Au2Cu2SnSb (R3m) by r²SCAN => volume 20.0 Å³/atom
FeAlGa (Fdd2) by PBEsol => volume 12.5 Å³/atom